We ran r2SCAN+rVV10 on the (510) facet of F5 Sb1 (C2/c, No. 15) (terminated by F (out of 5 F), with 2 F (out of 5 F), 3 F (out of 5 F), 2 Sb, 4 F (out of 5 F) and 5 F beneath) and found that its theoretical surface band gap is 4.79 eV.

We ran r2SCAN+U on the (101) facet of Ruddlesden-Popper Sr₃Fe₂O₆ (I4/mmm, No. 139) (FeO-terminated, with O beneath) and found that its theoretical surface band gap is 2.18 eV.

When the (100) facet of C4 F12 N2 O8 S4 Zn1 (P2₁/c, No. 14) (F-terminated, with F beneath) is calculated with r2SCAN+rVV10, the theoretical surface band gap is 6.40 eV.

When the (112̄) facet of α-CaAlF₅ (C2/c, No. 15) (F-terminated, with F and F beneath) is calculated with r²SCAN, the theoretical surface band gap is 7.43 eV.

We ran r²SCAN on the (312̄) facet of Ag2 O2 Pb1 (C2/c, No. 15) (terminated by half a layer of Ag, with O beneath) and found that its theoretical surface band gap is 1.58 eV.

When the (110) facet of C1 Na1 Np1 O5 (Pmn2₁, No. 31) (Na-terminated, with O beneath) is calculated with r²SCAN, the theoretical surface band gap is 1.16 eV.

When the (100) facet of α-LaS₂ (S-terminated, with La beneath) is calculated with r²SCAN, the theoretical surface band gap is 0.94 eV.

When the (001) facet of Na₂CuV₂O₄F₆·2H₂O (P2₁/c, No. 14) (H-terminated, with H and O beneath) is calculated with r²SCAN, the theoretical surface band gap is 1.29 eV.

When the (021) surface of PdSeO4 (C2/c) (ending in O over half a plane of Pd and Se) is calculated with r²SCAN, the theoretical surface band gap is 0.00 eV.

When the (10-11) surface of K2SrNb6Cl18 (R-3) (ending in half a plane of Sr over Cl) is calculated with r²SCAN, the theoretical surface band gap is 1.19 eV.

We ran r2SCAN+rVV10 on the (001) facet of Hg3 S4 Tl2 (C2/c, No. 15) (Tl-terminated, with S beneath) and found that its theoretical surface band gap is 1.77 eV.

When the (010) facet of Mo1 O3 (Pc, No. 7) (O-terminated, with MoO beneath) is calculated with r²SCAN, the theoretical surface band gap is 2.17 eV.